Ag$_{3}$BiCa$_{4}$ (R$\bar{3}$m) | vdW-DF-cx | density of states within about 0.4 eV of the Fermi level 0.528 states/eV per atom
AlB2-type scandium diboride (P6/mmm), B-site C (C$_{B}$), 1 in every 16 substituted | HSE06 | substitution energy 0.6 eV